Computed values

According to PBE, Fe2PtPd (P4/mmm, no. 123) has a C12 of 73.94 GPa, a C13 of 137.3 GPa, a C33 of 275.3 GPa, a C44 of 103.9 GPa and a max. atomic spin moment ms of 2.948 μ_B.

At the PBEsol level, neutral v(Si) (site 1 of 3) in ordered Sn0.5Si0.5C (P3m1, no. 156) (cell size N_atoms = 36) shows an average outward relaxation of the first-neighbor shell around the defect of 0.294 Å and a largest host-atom relaxation distance of 0.415 Å.

According to LDA, GaIn2P2As (P3m1, no. 156) has a cell length a of 4.070 Å and a lattice parameter c of 9.954 Å.

According to PBEsol, In2ScSbSe3Te3 (Imm2) has a density of states within about 0.4 eV of the Fermi energy of 0.427 states/eV per atom.

According to PBEsol+D3, an atomically thin sheet of InS (P6_3/mmc, no. 194) (1-layer) has a valence band maximum below the vacuum level of 6.4 eV.

At the PBE level, a neutral Se-on-Te antisite (next to 2 Bi and 4 Sb) in a sheet of BiSbSe2Te (20-atom cell) shows a valence band maximum below the vacuum level of 5.3 eV.

According to PET-MAD-S 1.6+D3(BJ) (machine-learned potential), Nb(W) in ordered W0.5Mo0.5S2 (P-6m2, no. 187) (1/4 substitution) has a substitution energy E_sub of -1.0 eV.

At the r2SCAN level, Na2PdH4 (I4/mmm, no. 139) shows an atomic volume of 13 Å3/atom.

At the LDA level, ScZnAlO4 (R3m, no. 160) shows a calculated band gap of 2.5 eV.

According to MACE-MPA-0 (machine-learned potential), neutral Sb(Be) in NaBeSb (P6_3/mmc, no. 194) (referenced to the elemental phases, 24 atoms per supercell, biaxial ε∥ = -1.6% in (0001)) has an E_form of 1.3 eV.

According to HSE06, In3PAsSb (010) (Imm2, no. 44) (10.9-Å-thick slab) has a valence band maximum below the vacuum level of 5.0 eV.

At the LDA level, ScSbGe2Se5 (P3m1) shows an atomic volume of 23 Å3/atom.

According to PBE0@PBE, ZnO (110) (F-43m, no. 216) (8.0-Å-thick slab) has a conduction band minimum below the vacuum level of 4.2 eV. In experiments on ZnO (P63mc), the electron affinity is 4.35 eV (approximate).

At the r2SCAN+rVV10 level, neutral v(O) (next to 2 W) in tetragonal WO3 (P4/ncc, no. 130) (cell size N_atoms = 32) (remark: doubtful) shows a total spin moment per cell of 0.444 μ_B and a max. atomic spin moment ms of 0.040 μ_B.

At the PBE level, 3C-BaRuO3 shows a C44 of 83.76 GPa, a Poisson's ratio (Voigt–Reuss–Hill average) of 0.266, a longitudinal sound velocity vl (polycrystalline) of 6.048 km/s, a S-wave velocity of the polycrystalline material of 3.413 km/s and a θD^el of 478.8 K.

At the PET-OMat-S (machine-learned potential) level, CoNiCu (C2/m, no. 12) shows a formation energy of 0.1 eV/atom.